We ran r2SCAN on Ti2Zn2GaAl (P-6m2, #187) and found that its formation energy is -0.37 eV per atom.

When YScMg (Cmcm, #63) is calculated with r2SCAN, the formation energy is -0.04 eV per atom.

When Ni8RuS8 (Fm-3m) is calculated with r2SCAN, the formation energy is -0.51 eV per atom.

We ran r²SCAN+rVV10 on C16H12FeO2Se (P-1) and found that its formation energy is -0.04 eV per atom.

We ran r2SCAN on Mg3AgZn (Cmcm, #63) and found that its formation energy is -0.11 eV per atom.

When Co6Si2B (P-62m, #189) is calculated with r2SCAN, the formation energy is -0.24 eV per atom.

When Nb4Te17I4 (C2/c, #15) is calculated with r²SCAN+rVV10, the formation energy is -0.36 eV per atom.

We ran r²SCAN+rVV10 on Ba2MgSnS5 (Cmc21, #36) and found that its formation energy is -1.63 eV per atom.